Simulation summary

Q: What does HSE06 ΔSCF on r²SCAN+rVV10 geometries give for a surface N atom (bonded to 2 Si, and to Hf of the adsorbate; 1.5 Å below the adsorbate-free surface's top heavy atom) beside the adsorbed product of the step Hf-N-H* + AlMe3 → Hf-N-AlMe2* + CH4 (earlier: HfCl4 binds at N-H and loses Cl as HCl, then NH3 replaces the grafted group's Cl with NH2, releasing HCl (three times)) on NH2/NH-terminated β-Si3N4(0001) with 6.0 NH2 nm⁻² and 6.0 NH nm⁻² (adsorbate coverage of 0.67 per nm²) (remark: its lab check passed, but had no case like this; the product may have lower forms)?
A: The binding energy Eb of the nitrogen 1s level with respect to the vacuum level of the surface without adsorbates (calibrated to one measured line) is 399.45 eV and the N 1s binding energy shift relative to the substrate peak is -0.99 eV.

Q: What does HSE06 ΔSCF on r²SCAN+rVV10 geometries give for an N atom (in C8H19MoN2O; bonded to C and Mo) of the adsorbed product of the step O-Mo(NtBu)2(NMe2)* + H2O → O-Mo(NtBu)2(OH)* + HNMe2 (earlier: Mo(NtBu)2(NMe2)2 binds at O-H and loses NMe2 as HNMe2) on low-cristobalite SiO2 (101) facet terminated by single silanols at 4.9/nm² (adsorbate coverage of 0.61 per nm²) (remark: its lab check passed, but had no case like this; the product may have lower forms)?
A: The binding energy Eb of the nitrogen 1s level with respect to the vacuum level of the surface without adsorbates (calibrated to one measured line) is 403.63 eV.